| Formula | Functional | Remark | Calculated band-gap energy of the gate insulator [eV] |
|---|---|---|---|
| amorphous Mg0.7Zr0.3O1.3 on 4H-SiC | dielectric-dependent PBE0 | a learned potential made the glass | 5.959 |
| interface between Ta$_{0.8}$Si$_{0.2}$O$_{2.06}$N$_{0.23}$ and Si$_3$Ge | dielectric-dependent PBE0 | a learned potential made the glass; this method failed its lab check | 5.192 |
| interface between La$_{0.9}$Zr$_{0.1}$O$_{1.13}$N$_{0.28}$ and GaN | dielectric-dependent PBE0 | a learned potential made the glass | 3.639 |
| interface between Hf$_2$Nd$_2$O$_7$ and Si | dielectric-dependent PBE0 | a learned potential made the glass; this method failed its lab check; 4f levels left out | 5.649 |
| amorphous Mg0.8Hf0.2O1.2 on Si | dielectric-dependent PBE0 | a learned potential made the glass; this method failed its lab check | 5.938 |
| interface between NbTaO$_5$ and GaN | dielectric-dependent PBE0 | a learned potential made the glass | 5.089 |
| interface between La$_{0.9}$Y$_{0.1}$O$_{1.09}$N$_{0.27}$ and 4H-SiC | dielectric-dependent PBE0 | a learned potential made the glass | 3.339 |
| interface between P$_{0.8}$Mg$_{0.2}$O$_{2.2}$ and monolayer MoS$_2$ | dielectric-dependent PBE0 | a learned potential made the glass; this method failed its lab check | 9.172 |
| interface between Ca$_{0.7}$Al$_{0.3}$O$_{0.99}$N$_{0.11}$ and GaN | dielectric-dependent PBE0 | a learned potential made the glass | 4.635 |
| interface between Zr$_{0.8}$La$_{0.2}$O$_{1.9}$ and GaN | dielectric-dependent PBE0 | a learned potential made the glass | 5.706 |
| interface between Sm$_{0.7}$Si$_{0.3}$O$_{1.65}$ and GaN | dielectric-dependent PBE0 | a learned potential made the glass; 4f levels left out | 6.104 |
| interface between Ta$_{0.8}$Hf$_{0.2}$O$_{2.06}$N$_{0.23}$ and 4H-SiC | dielectric-dependent PBE0 | a learned potential made the glass | 5.062 |